Computed values

Formula & System & Method & Remark & Direction-averaged hole mass mh (harmonic mean) [m0] \\
\hline
perovskite CaRbH3 & +2.4% biaxial strain in the (001) plane, other dimensions held & AK13 & doubtful & 2.645 \\